Formula & Symmetry & Method & Energy of mixing from Ba5Ca and Sr5Ca in the P-62m structure [meV/atom] \\
\hline
Ba2Sr3Ca & Amm2, no. 38 & BEEF-vdW & 7.050 \\